First-principles data

Q: What does RPBE//r2SCAN+rVV10 give for the reaction In(tfac)2* + F* + Htfac(g) → In(tfac)3* + HF(g) (tfac = trifluoroacetylacetonate) at a top In atom (originally bonded to 6 F) on (011̄2) InF₃ surface (in-plane supercell area: 1.17 nm2) (remark: not checked against measurements; a state may be metastable; crowded by its periodic images)?
A: The energy of reaction for ligand uptake is 2.39 eV.

Q: What does r2SCAN + T-matrix and Boltzmann transport give for a Mn(In) center in bixbyite In₂O₃ (space group Ia3̄, no. 206) (In(C2) site, +2 charge state, 2 unpaired electrons, without free-carrier scattering, defect density 1×10^20 cm^-3) (remark: this method missed its lab check on dopants that give free carriers; leaves out scattering by the defect's spin or reorientation; sensitive to a small gap between the defect's levels)?
A: The average defect scattering rate of 0.5 THz phonons from mass contrast alone is 0.0042 ns⁻¹, the average defect scattering rate of 1 THz phonons from mass contrast alone is 0.064 ns⁻¹, the average defect scattering rate of 1.5 THz phonons from mass contrast alone is 0.32 ns⁻¹, the average defect scattering rate of 2 THz phonons from mass contrast alone is 1.0 ns⁻¹, the average defect scattering rate of 3 THz phonons from mass contrast alone is 5.5 ns⁻¹ and the average defect scattering rate of 4 THz phonons from mass contrast alone is 22 ns⁻¹.

Task: estimate the HSE06 result for interstitial H near the HfO₂/InAs(001) interface, the InAs being In-terminated (7.1 Å into the InAs from interface 2, the lower cation-terminated (001) face of InAs against HfO2, bonded to 1 As at charge +1, bonded to 1 In at charge -1) (remark: one site in one model; one charge is only metastable; its depth differs with its charge; this method missed its lab check).
Answer: ε(+1/-1) − E_VBM, a-HfO₂ 2.96 eV, E_C − E_t (+1/-1, a-HfO₂) 2.60 eV, thermodynamic charge transition level ε(0/-1) referenced to the InAs valence band maximum 0.41 eV, trap level (0/-1) below E_C of InAs -0.16 eV, ε(0/-1) − E_VBM, a-HfO₂ 2.48 eV and E_C − E_t (0/-1, a-HfO₂) 3.07 eV

Task: estimate the TASK result for an In vacancy near the interface of Al2O3 on As-terminated In0.5Ga0.5As(001) (8.4 Å into the In0.5Ga0.5As from interface 2, the lower As-terminated (001) face of In0.5Ga0.5As against Al2O3, at a site bonded to 4 As) (remark: one site in one model; shallow levels aren't counted; the defect moves or rebonds away from this site; a broken-symmetry spin state).
Answer: stable charge state at the VBM of In₀.₅Ga₀.₅As 1 e and q(E_F = E_CBM), In₀.₅Ga₀.₅As -3 e

Q: What does ωB97M-V//r2SCAN+rVV10 give for the reaction O-H* + Mn(iPr-amd)2 → O-Mn(iPr-amd)* + HiPr-amd (first ligand exchange; iPr-amd = N,N'-diisopropylacetamidinato) on hydroxylated (0001) surface of α-Al₂O₃ with a bridging OH density of 15.3 nm⁻² (1.37 nm² simulation cell) (remark: r2SCAN+rVV10 missed its lab check on barriers)?
A: The overall reaction barrier, maximum energy rise from any state to a subsequent state, including product desorption is 1.23 eV.

Q: What does PW6B95-D3(BJ)//ωB97X-D3(BJ) give for the gas-phase abstraction Mo((CH3)3CN)2Cl2 + SiH3 → Mo((CH3)3CN)2Cl + SiH3Cl (remark: the same calculation in ωB97M-V missed its lab check on activation energies; the saddle lies below the separated products)?
A: The H(TS) − H(separated reactants) at 298 K on the doublet (S = 1/2) surface is -46.4 kJ mol⁻¹.

Task: estimate the r²SCAN result for Li_i in amorphous MoN (relaxed from the largest voids, site-averaged) (remark: not checked against measurements; a learned potential made the glass; the glass settled further at some sites).
Answer: solution energy with bulk lithium as the reference state -0.93 eV

Task: estimate the HSE06 ΔSCF on r2SCAN+rVV10 geometries result for a Sn atom (bonded to 4 Cl, and to O of the surface) of intact adsorbed SnCl4 on α-cristobalite SiO2(101) with 2.4 OSiMe3 and 2.4 OH per nm² (coverage 0.61 per nm²) (remark: its lab check passed, but had no case like this; one of several forms of this termination; its calibration, in a metal, may not carry over; less sure, as electrons probably drifted into a level that the hole pulls down).
Answer: Sn 3d5/2 BE (vs. E_vac of the adsorbate-free surface, one-point calibration to experiment) 493.33 eV

Task: estimate the r2SCAN+rVV10 result for Pt/m-ZrO₂(1̄11) (single adatom, clean surface) (remark: the adatom is metastable, as it's lower once it enters or rearranges the surface).
Answer: adatom–O bond length (shortest) at the most stable site 2.03 angstrom, h_ad at the global-minimum site (zero at the clean surface's outermost atom) 0.12 angstrom, Bader partial charge at the energetically preferred site -0.03 e and abs(μ_spin) on the adatom (Hirshfeld, lowest site) 0.00 μB

Q: What does r²SCAN give for brittle cleavage along a (001) sheet of Al solutes occupying Si lattice sites in molybdenum silicide MoSi₂ (space group I4/mmm, no. 139) (C11b-type structure, Al coverage 2.44 nm⁻² (1 per 4 in-plane primitive cells), neutral supercell, cut across a 1.33 Å interplanar gap, both faces Si-terminated)?
A: The tensile stress across the cleavage plane when rigidly opened by 2.2 Å is 5.66 GPa.

Q: What does DD-RSH-CAM give for interstitial Ag in rhombohedral LaAlO3 (space group R-3c) (remark: a lower state may be missing; less sure for a partly filled d or f shell; r2SCAN misplaces the host's 4f levels; the host's gap may be too wide; this method missed its lab check)?
A: The E(3+/2+) - E_VBM is 1.42 eV, the E_CBM - E(3+/2+) is 5.00 eV, the E(2+/+) - E_VBM is 2.22 eV and the E_CBM - E(2+/+) is 4.20 eV.

Q: What does r2SCAN ΔSCF on HSE06 geometries give for an N atom (bonded to 3 Si at 1.72 to 1.74 Å; 2.5 Å from the defect's centre; 3.2 Å into the amorphous Si3N4 from the interface) at an N dangling bond (backed by two Si) with Se in place of the N (charge 0; 5.6 Å into the amorphous Si3N4 from the interface) in a stack of SiO₂/Si₃N₄ stack (remark: atoms' shifts narrowly missed their lab check; one small model of the interface)?
A: The N 1s CLS vs. the same atom with the defect absent is -0.51 eV.

Q: What does r²SCAN give for H interstitial in amorphous In-Sn-Zn-O (In:Sn:Zn = 4:1:1) (150-atom supercell, sample 3) (remark: a learned potential made the glass; not checked against measurements; the RPA puts such levels lower in energy; the trap may ionise in a larger cell)?
A: The E_C − ε(+1/-1) with each charge state at its lowest-energy site is -1.17 eV.

Task: estimate the r2SCAN-D4//rev-vdW-DF2 result for solid Fe2(C4H8Se2)(CO)6 (C4H8Se2 has SMILES CC(C[Se-])C[Se-]) (molecular solid, space group: Pnma, formula units per primitive cell: 4) (remark: the same calculation in rev-vdW-DF2 missed its lab check on differences between like compounds).
Answer: E_sub (no ZPE or thermal corrections) 101.7 kJ mol⁻¹, subl. enthalpy (298 K) 97.1 kJ mol⁻¹ and D4 term of the sublimation energy excluding zero-point and thermal effects 65.7 kJ mol⁻¹

Task: estimate the r2SCAN on r2SCAN+rVV10 geometries result for a surface Ga atom (bonded to 3 O, and to Zn of the adsorbate; 0.1 Å below the adsorbate-free surface's top heavy atom) beside reacted ZnEt2 (split into C2H5Zn (on Ga and O) and C2H5 (on Ga)) on bare β-Ga2O3(010) (coverage 0.73 per nm²) (remark: the surface is metastable, as it has a lower form; other products may be lower).
Answer: Ga Bader charge (ground state) 1.75 e and net Bader charge of the core-ionized gallium atom, core-hole charge included 2.04 e

Q: What does ωB97X-D3(BJ) give for the gas-phase oxidative addition IrH(CO)3 + HI → IrH2I(CO)3?
A: The Hirshfeld atomic charge on iridium in reactant 1 is -0.10 e, the bond distance d(I–H) (reactant 2, reacting bond) is 1.61 angstrom, the MBO(I–H) for the reacting bond in the second reactant is 0.99 and the Hirshfeld charge of the iodine atom in the second reactant is -0.06 e.

Task: estimate the ωB97M-V//ωB97X-D3(BJ) result for the gas-phase dissociation Sn(OH)(iPr-amd)⁻ → Sn(iPr-amd) + OH⁻ (iPr-amd: N,N'-diisopropylacetamidinato) (remark: not checked against measurements; the ion is at best metastable; a dipole-bound anion wouldn't show in this basis).
Answer: ΔE of dissociation at 0 K 2.18 eV

Task: estimate the HSE06 result for Ga_i point defect near the interface of a-Al₂O₃ on a-InGa₃Zn₂O₈ (6.7 Å into the amorphous InGa3Zn2O8 from interface 1, bonded to 5 O at charge +3) (remark: one site in one model; shallow levels aren't counted; includes a wider rearrangement of the stack; the defect moves or rebonds away from this site).
Answer: charge state stable throughout the band gap of amorphous InGa₃Zn₂O₈ 3 e

Task: estimate the DD-PBE0 on HSE06 geometries result for Y on La's site next to Zr on La's site in hexagonal La2O3 (space group P-3m1) (charge 0, spin 1/2, about Cs symmetry, nucleus: Zr with 5 O at 2.06 to 2.13 Å, part of the defect and with the most spin) (remark: this charge is never the stable one).
Answer: atomic spin population (Voronoi partitioning) 0.175 electrons

Q: What does rev-vdW-DF2//r2SCAN+rVV10 give for the reaction Bi (adatom) + As (top layer) → Bi (top layer) + As (adatom) (incorporation of an adatom) on clean InAs (110) (1.57 nm² simulation cell) (remark: not checked against measurements)?
A: The reaction energy for incorporation (negative = exothermic) is 0.42 eV.

Task: estimate the r2SCAN-D4//ωB97X-D3(BJ) result for the product complex of the gas-phase ligand exchange HfI4 + Zn(C2H5)2 → Hf(C2H5)I3 + Zn(C2H5)I (singlet) (remark: not checked against measurements).
Answer: ΔH_298 with respect to the isolated reactants -52.4 kJ mol⁻¹

Task: estimate the ωB97M-V/SMD//B3LYP-D4 result for W–O bond cleavage in WO₂(OH)-OWO₂OH (a cluster model of WO₃) by HF₂⁻ in aqueous solution (extra explicit waters: 6, etchant: 1 M, path: new group binds to the metal first) (remark: this method missed its lab check; the change with temperature is unreliable; the metal has fewer neighbors than in many solids, so may react far more easily than its film; the metal may hold too few waters; ωB97M-V's barriers on metals are below measured ones; forms with a further bridge, which can be much lower, were left out).
Answer: activation free energy at 80 °C (largest rise from the reactants or any earlier minimum) 48.3 kJ mol⁻¹ and log10 of the per-bond transition state theory rate in s⁻¹ at 80 °C in 1 M etchant 5.7

Q: What does r2SCAN molecular dynamics give for one impact of a neutral 25 eV Ar atom on bare (1̄11)-oriented monoclinic HfO₂ surface (incidence angle 55° to the normal, impact parameters 1.80 Å (Hf, 1.2 Å below the top) and 1.58 Å (O, 0.4 Å below the top), 0 K, depth zero at the highest host atom, positive inward, negative outward) (remark: one trajectory, not a mean)?
A: The lattice kinetic energy of the slab at time 36.8 fs is 0.30 eV, the lattice kinetic energy of the slab at time 43.3 fs is 1.11 eV, the lattice kinetic energy of the slab at time 63.8 fs is 5.36 eV, the lattice kinetic energy of the slab at time 89.1 fs is 6.72 eV, the lattice kinetic energy of the slab at time 112.7 fs is 5.75 eV and the lattice kinetic energy of the slab at time 147 fs is 6.74 eV.

Q: What does binary-encounter-Bethe (BEB) theory on G0W0 levels//ωB97X-D3(BJ) give for gaseous WF5Cl (name: chloropentafluorotungsten) (remark: not checked against measurements)?
A: The Maxwell-averaged electron ionisation rate coefficient ⟨σv⟩ at T_e = 2 eV is 5.2e-17 m³/s, the Maxwell-averaged electron ionisation rate coefficient ⟨σv⟩ at T_e = 3 eV is 7.6e-16 m³/s, the Maxwell-averaged electron ionisation rate coefficient ⟨σv⟩ at T_e = 5 eV is 7.8e-15 m³/s and the Maxwell-averaged electron ionisation rate coefficient ⟨σv⟩ at T_e = 10 eV is 5.8e-14 m³/s.

Task: estimate the LAK on r2SCAN geometries result for an O atom (bonded to 2 In and 2 Zn; 3.15 Å from the defect) at an O vacancy (charge +2; the missing O was bonded to 1 In and 1 Ga; nearest metals In at 2.3 Å, Zn at 2.9 Å, Ga at 3.1 Å, In at 3.2 Å and In at 3.3 Å) in amorphous phase of InGaZnO₄ (3 K/ps quench) (remark: such values missed their lab check; a learned potential made the glass; includes a lasting rearrangement of the glass).
Answer: nuclear quadrupole coupling constant C_Q of ¹⁷O -2.33 MHz

Q: What does transition-state theory on HSE06-D3(BJ)//r2SCAN+rVV10 give for the reaction CBr4(g) → CBr3* + Br* (dissociative adsorption; CBr3 goes to the P atom and Br to the In atom) at two bonded surface atoms (bare In and bare P) on bare InP(111)A-(2×2) (1.80 nm² simulation cell) (remark: r2SCAN+rVV10 missed its lab check on barriers; a spin crossing wasn't calculated)?
A: The log10 of the number of barrier crossings per second per free site from the gas at 1 Torr, 400 °C is 2.1, the log10 of the number of barrier crossings per second per free site from the gas at 1 Torr, 550 °C is 2.1, the log10 of the number of barrier crossings per second per free site from the gas at 1 Torr, 700 °C is 2.1, the lg(k/s⁻¹), adsorbed state → TS, at 400 °C is 8.6, the lg(k/s⁻¹), adsorbed state → TS, at 550 °C is 9.4 and the lg(k/s⁻¹), adsorbed state → TS, at 700 °C is 10.0.

Task: estimate the HSE06 on r2SCAN geometries result for interstitial Ge at the 90° Shockley partial in Si (space group Fd-3m) (Burgers vector 1/6⟨112⟩, line along ⟨110⟩, glide plane (111), core structure: glide set, with the single-period reconstruction, one defect per 15.4 Å of line) (remark: the same calculation in r2SCAN missed its lab check; the clean core has a lower form, which was corrected for).
Answer: defect–dislocation binding energy at midgap E_F, q = 0 at the core and q = +2 in the bulk, positive for attraction 2.02 eV, dislocation binding energy of the defect with charge 0, positive if attractive 2.13 eV and dislocation binding energy of the defect with charge -1, positive if attractive 2.47 eV

Q: What does LDA give for zinc blende AlN with Li on 12.5% of the cation sites and Hf on 25% of the cation sites (stress-free, one quasi-random Al30Hf12Li6N48 cell) (remark: not checked against measurements)?
A: The energy difference from the wurtzite phase, E − E_wurtzite is 153.7 meV per formula unit.

Task: estimate the CCSD(T) with measured sublimation enthalpies result for the reaction Ir(hfac)(CO)2(g) + 1/4 B2H6(g) → Ir(s) + 1/2 BH2OC(CF3)(CHC(CF3)(O))(g) + 1/2 Hhfac(g) + 2 CO(g) (Hhfac: hexafluoroacetylacetone (enol), hfac: hexafluoroacetylacetonate).
Answer: reaction enthalpy at 298 K 0.47 eV

Q: What does CCSD(T)//ωB97X-D3(BJ) give for the splitting of a free GeCl₃(NCO) molecule into neutral GeCl₂(NCO) and Cl fragments (remark: not checked against measurements)?
A: The 0 K bond dissociation energy is 3.92 eV.

Task: estimate the RPBE//rev-vdW-DF2 result for the reaction Al(N(CH3)2)2(acac)* → Al(N(CH3)2)2* + acac* on Al-terminated NiAl(100) (acac: acetylacetonate) (remark: DFT didn't follow the whole path).
Answer: E_a from the adsorbed reactant 0.83 eV and E_TS relative to the gas-phase reactant -0.76 eV

Task: estimate the HSE06 result for interstitial H near the interface of SiO2 on Si(110) (0.3 Å into the Si from interface 1, bonded to 1 Si at charge +1, bonded to 1 Si at charge -1) (remark: one site in one model; its rebonding leaves an atom further out short of a bond; this method missed its lab check).
Answer: A_iso(29Si) of the atom with the highest spin population, q = 0 -341.7 MHz